We ran rev-vdW-DF2 on a substitutional P impurity at the S site in NbWS₂Se₂ in P6̄m2 (substituted fraction x = 1/8) and found that its substitution energy is 1.6 eV.

When Sn substituting for Sb in zinc-blende InSb in F-43m (1 in 16) is calculated with PET-OMAD-S (machine-learned potential), the substitution energy is 0.7 eV.